DFT results

MEAM (force field) gives intermetallic NiAl2 (P-3m1, trigonal) (+0.5% biaxial strain in the (0001) plane) (remark: without LO-TO splitting) a highest Γ-point phonon frequency of 319 cm-1.